DFT results

crystal  system  functional  remark  result
gas-phase reaction SiF3(NHiPr) → SiF3(NH2) + propene  -  transition-state theory on ωB97M(2)//PBE0-D3(BJ)  not checked against measurements  log10 of the high-pressure-limit rate constant in s⁻¹ at 200 °C -20.4; log10 of the high-pressure-limit rate constant in s⁻¹ at 300 °C -14.5; log10 of the high-pressure-limit rate constant in s⁻¹ at 400 °C -10.3
polar orthorhombic (Pca21) HfO2 with Y on 6.25% of the cation sites and compensating vacancies on 1.56% of the O sites  stress-free, one quasi-random Hf30Y2O63 cell, single domain, axis 1 the long one and 3 along the polarization as counted from fluorite  r²SCAN+rVV10  not checked against measurements  elastic tensor component C44 92 GPa; elastic tensor component C55 87 GPa; elastic tensor component C66 125 GPa
aqueous cleavage of the Si-As bond of Si(OH)3-AsH2 (a cluster model of arsenic-doped silicon) by water  3 additional explicit water molecules, pure water, associative mechanism  r²SCAN-D4/SMD//B3LYP-D4  this method missed its lab check  Gibbs free energy of the reactant complex relative to the separated reactants at 25 °C 4.7 kJ/mol; Gibbs free energy at 25 °C of adduct intermediate Int1 referenced to the infinitely separated reactants 56.4 kJ/mol; relative free energy of TS2 at 25 °C (Si-As cleavage, separated reactants taken as zero) 68.5 kJ/mol; free energy of intermediate 2, with the bond cleaved and a new group on the centre, relative to the isolated reactants at 25 °C 50.8 kJ/mol; G(product complex) − G(separated reactants) at 25 °C -68.0 kJ/mol
P42/nmc Hf0.5Zr0.5O2 containing 6.25 cation% Y, 3.12 cation% Ge and compensating vacancies on 1.56% of O sites  no applied stress, one SQS realization with cell contents Zr15Hf14Y2GeO63  HSE06 on r²SCAN+rVV10 geometries  the same calculation in r2SCAN+rVV10 missed its lab check  relative energy (polar Pca2_1 phase = 0) -5.4 meV per formula unit
amorphous ternary oxide containing indium and zinc in a mole ratio of 1 to 3  Zn atom (bonded to 4 O; 2.76 Å from the defect) at an O vacancy (charge +2; the missing O was bonded to 2 In and 1 Zn; nearest metals In at 2.3 Å, Zn at 2.3 Å, In at 2.7 Å, Zn at 2.8 Å and Zn at 2.9 Å)  r2SCAN  not checked against measurements; a learned potential made the glass; without the cell's charged background, about 0.2 eV higher per unit of positive charge; with the core hole its sign may differ  Zn 1s binding energy shift in the initial-state approximation, relative to the Zn mean in the pristine film -0.20 eV; initial-state chemical shift of the Zn 1s XPS binding energy from the same atom's defect-free value 0.12 eV
the reaction Ru(EtCp)* → Ru* + (EtCp)* on Al-terminated RuAl(100)  -  RPBE//rev-vdW-DF2  no saddle, and the path may rise further  activation energy along the proposed path, from the adsorbed reactant 1.68 eV
the fcc Cu(111) / 7.5 Cl atoms per nm² / fcc Cu(111) junction  listed from the bottom up, close-packed rows parallel, the two leads aligned  LAK + Landauer transport  the same calculation in r2SCAN missed its lab check on sharp joins of pure metals; an idealized interface  AR 4.34 fΩ m²; mean reflection coefficient for electrons 82.9 %; area-normalized Landauer conductance 0.1910 ×10¹⁵ S/m²
the reaction CH3CO* → CH3* + CO* on Rh(211)  -  r²SCAN+rVV10//rev-vdW-DF2  not checked against measurements; the slab's lower magnetic state isn't used  ΔE_rxn (species adsorbed separately) -0.70 eV
amorphous Ga-Zn oxide (Ga:Zn = 1:1)  O atom (bonded to 2 Ga and 1 Zn at 1.86 to 1.93 Å), defect-free, quenched sample 1  LAK on r²SCAN geometries  such values missed their lab check; a learned potential made the glass  C_Q(¹⁷O) 3.74 MHz
the gas-phase reaction Hf(CH3)2Cp2 + Si(NH2)4 → Hf(CH3)(NH2)Cp2 + Si(CH3)(NH2)3  second reactant: a molecular model of an amino group; surface modeled: silicon nitride  transition-state theory with Eckart tunneling on r²SCAN-D4//ωB97X-D3(BJ)  not checked against measurements; another of the model's groups binds in the highest saddle, which may lie too low  decadic logarithm of the reaction rate constant in cm³ per molecule per second at 100 °C in the high-pressure limit -30.9; decadic logarithm of the reaction rate constant in cm³ per molecule per second at 200 °C in the high-pressure limit -28.0; decadic logarithm of the reaction rate constant in cm³ per molecule per second at 300 °C in the high-pressure limit -26.1; decadic logarithm of the reaction rate constant in cm³ per molecule per second at 400 °C in the high-pressure limit -24.7
cubic gallium(III) phosphide  Mo_Ga, charge state -1  r2SCAN  -  Mo self-force constant (same in all directions) 20.1 eV/Å²
Ruddlesden-Popper-type Sr5Ti4O13  (001) film clamped to the lattice of SrRuO3, space group Ccc2, the ideal Ruddlesden-Popper cell's axes a ≤ b  PBEsol on r²SCAN+rVV10 geometries  not checked against measurements; its symmetry isn't settled  average strontium Born charge along a 2.48 e; ⟨Z*bb⟩ of Sr 2.48 e; average c-axis Born charge of strontium 2.65 e; average titanium Born charge along a 7.11 e; ⟨Z*bb⟩ of Ti 7.11 e; average c-axis Born charge of titanium 6.46 e
isolated slab of 8 cation layers cleaved from bulk α-Al2O3 (corundum, R-3c) along the (0001) plane  Miller indices referred to a 4.8 × 4.8 × 13.0 Å cell, 1 NH3 adsorbed per 20 Å² surface cell on each side  one-shot HSE06 on r²SCAN+rVV10 orbitals and geometries  not checked against measurements; sensitive to the arrangement of H; the k-mesh can miss a band edge  energy from the valence band maximum to the vacuum level (average of both surfaces) 3.61 eV
amorphous ternary oxide containing gallium and zinc in a mole ratio of 1 to 5  Zn atom (neighbours O at 1.92, 1.97, 2.00 and 2.00 Å; nearest metal Ga at 3.08 Å; 4.64 Å from the defect) at an O vacancy (charge +1; the missing O was bonded to 1 Ga and 2 Zn; nearest metals Ga at 1.8 Å, Zn at 1.9 Å, Zn at 2.6 Å, Zn at 2.8 Å and Zn at 2.9 Å)  HSE06 on r²SCAN geometries  a learned potential made the glass; this form is never the stable one in HSE06  s-like net spin within the atom's PAW radius 0.003 electrons; p-projected spin density integrated over the atomic PAW sphere 0.003 electrons; on-site d spin population (PAW sphere) 0.001 electrons
gaseous Ir(EtCp)(CO)2  name: dicarbonyl(ethylcyclopentadienyl)iridium  ωB97M-V//ωB97X-D3(BJ)  -  energy change of the cation on relaxation from the neutral geometry -0.31 eV
CH2NH2* → CHNH2* + H* on the Si-terminated tetragonal MoSi2(112) surface  -  harmonic transition-state theory on optB88-vdW//rev-vdW-DF2  the same calculation in rev-vdW-DF2 missed its lab check on barriers; the surface itself rearranges  base-10 logarithm of the per-site reverse rate constant in s⁻¹ at 300 °C and unit coverages 2.0
gas-phase reaction CH3CHCCCH2 → CH2CHCCCH2 + H  -  ωB97M(2)//PBE0-D3(BJ)  -  ΔrH(298 K) 324.6 kJ/mol
amorphous ternary oxide containing indium and zinc in a mole ratio of 1 to 5  O atom (bonded to 4 Zn; 3.39 Å from the defect) at an O vacancy (charge 0; the missing O was bonded to 1 In and 4 Zn; nearest metals Zn at 1.7 Å, Zn at 1.7 Å, In at 2.3 Å, Zn at 2.3 Å and Zn at 2.4 Å)  r2SCAN  not checked against measurements; a learned potential made the glass; it may ionize in a larger cell; with the core hole its sign may differ  O 1s binding energy shift in the initial-state approximation, relative to the O mean in the pristine film -0.06 eV; initial-state chemical shift of the O 1s XPS binding energy from the same atom's defect-free value 0.09 eV
reaction Al(CH3CH(CH2)CH3)3Br* → Al(CH3CH(CH2)CH3)2Br* + CH3CH(CH2)CH3* on Al-terminated γ-TiAl(110)  -  harmonic transition-state theory on rev-vdW-DF2  this method missed its lab check on barriers; no saddle was found on the path  log10(k1/s⁻¹), forward step, T = 200 °C 8.7; log10(k1/s⁻¹), forward step, T = 300 °C 9.7; log10(k1/s⁻¹), forward step, T = 400 °C 10.3; base-10 logarithm of the per-site reverse rate constant in s⁻¹ at 300 °C and unit coverages 6.9
pseudomorphic Ti/Mg(0001)  -  r²SCAN+rVV10  this method missed its lab check on wetting  energy cost per film atom of growing monolayer 1 from strain-free bulk metal (negative when wetting is favoured) 1.10 eV; formation energy per atom of monolayer 2 relative to the unstrained bulk metal -0.14 eV; formation energy per atom of monolayer 3 relative to the unstrained bulk metal 0.29 eV; change in surface energy on adding the first monolayer, relative to the bulk metal 2.02 J/m2; adsorption energy per atom of the first monolayer, free-atom reference (positive = exothermic) 3.78 eV; overlayer-to-subsurface energy difference per atom, E_sub − E_surf, for the first ML capped by one substrate layer -0.51 eV
beta-trisilicon tetranitride  Au_i, energetically preferred configuration in each charge state  HSE06  the supercell may bias an open shell's anisotropy; not checked against measurements  CTL (0/-1) referenced to the valence band edge, cell volume changed hydrostatically by -1.5% 3.465 eV; CTL (0/-1) referenced to the valence band edge, cell volume changed hydrostatically by +1.5% 3.473 eV; defect level E(0/-1) − Ev, (001) biaxial strain of -2% 3.382 eV; defect level E(0/-1) − Ev, (001) biaxial strain of +2% 3.533 eV; thermodynamic transition level ε(0/-1) relative to the valence band maximum, uniaxial stress along [100] giving -1% strain 3.447 eV; thermodynamic transition level ε(0/-1) relative to the valence band maximum, uniaxial stress along [100] giving +1% strain 3.467 eV
the reaction Ta(N(CH3)2)3(NH)* → Ta(N(CH3)2)3* + NH* on N-terminated ε-TaN(10-11)  -  RPBE//rev-vdW-DF2  this method puts whole depositions too far uphill  ΔE_rxn (species adsorbed separately) 0.05 eV
hydroxylated α-cristobalite SiO2(101) with 4.9 OH/nm² as single silanols  ordered monolayer of the silanetriol C8H20O3Si (O-H* + R-Si(OH)3 → O-Si(OH)2R* + H2O, R = octyl)  BEEF-vdW on rev-vdW-DF2 geometries  this kind of calculation missed its lab check; the silanes aren't cross-linked  grafting density σ with the lower energy per molecule (tested at 2.45 and 4.9) 2.45 molecules/nm²
Cu substituting for Ta in amorphous Ni50Ta50  average over sites  RPBE on r²SCAN geometries  the same calculation in r2SCAN missed its lab check; a learned potential made the glass; only 2 sites gave a value; sites were chosen for an easy hop of the host's atom  vacancy-hop activation energy relative to Ta self-diffusion (migration barrier difference minus binding energy) 0.35 eV
the aqueous equilibrium [TeO(OH)5]⁻ + C3H4O4 ⇌ [Te(C3H2O4)(OH)5]⁻ + H2O  ligand, in any protonation state: malonate  ωB97M-V/SMD//B3LYP-D4 with no outer waters  not checked against measurements, and ωB97M-V/SMD's mean absolute error on binding constants is 8.1 log units  decimal logarithm of the equilibrium constant K at 25 °C 2.0; ΔG° of reaction at 25 °C -11.3 kJ/mol
Σ21 (541)[-111] symmetric tilt grain boundary in bcc Ta  -  r2SCAN  this method missed its lab check  grain-boundary energy γGB 1.184 J/m2; V_exc per unit area 0.08 Å
gaseous Fe(CO)3(SMe2)  name: tricarbonyl(dimethyl sulfide)iron  ωB97M-V//ωB97X-D3(BJ)  -  Fe 3d component of the MO hosting the attached electron after geometry relaxation of the anion 54 %; C 2p component of the MO hosting the attached electron after geometry relaxation of the anion 21 %; O 2p component of the MO hosting the attached electron after geometry relaxation of the anion 9 %; C 2s component of the MO hosting the attached electron after geometry relaxation of the anion 5 %; contribution from outside the free atoms' occupied shells to the extra electron's orbital in the optimised anion 7 %; excess-electron orbital RMS radius (optimised anion) 1.8 Å
wurtzite GaN alloyed with Y at 16.7% of the cation sites  (0001)-oriented film at -3% biaxial strain, single Ga40Y8N48 special quasirandom structure  PBEsol  not checked against measurements  static dielectric constant in the c-plane, strain-clamped 10.78; static dielectric constant along c at fixed strain 12.36
rocksalt magnesia  Se_O, with 1 × 10²⁰ cm⁻³ of charge-neutral defects  r²SCAN + T-matrix and Boltzmann transport  this method missed its lab check  lattice thermal conductivity at 300 K with defect scattering from the mass difference only 44.7 W/(m·K); lattice thermal conductivity κL at 300 K including only the force-constant perturbation of the defect 38.7 W/(m·K)
C on Si's site near the interface of nitrided SiO2 on 4H-SiC(11-20)  4H-SiC side of interface 2, depth 3.7 Å, site with 4 C neighbors  r2SCAN  one site in one model; shallow levels aren't counted  most stable charge state from the VBM to the CBM of 4H-SiC 0.00 e
Si(001)–SiO2 interface model 2  Si atom (bonded to 3 O at 1.61 to 1.63 Å and 1 Si at 2.33 Å; 3.1 Å from the defect's centre; 0.6 Å into the amorphous SiO2 from the interface) at a Si dangling bond (backed by three O) (charge 0; spin moment 1 μB; 2.6 Å into the amorphous SiO2 from the interface) in a stack  PBEsol ΔSCF on HSE06 geometries  atoms' shifts narrowly missed their lab check; one small model of the interface; the mean of any spin-split line; the frozen core made Si's shifts 12% too large in test molecules; includes this model's interface dipole  silicon 2p core-electron binding energy relative to its average inside the Si with the defect absent 2.27 eV
F2 on hydroxylated anatase TiO2(001) with 4.7 terminal OH per nm²  coverage 0.78 per nm², reacted: split into 2 × F (on Ti), 1 F-F bond opened  RPBE-D3//r²SCAN+rVV10  not checked against measurements; the real surface's reconstruction is left out; other products may be lower  ΔE_ads, reactive, from the gas phase (exothermic < 0) -1.97 eV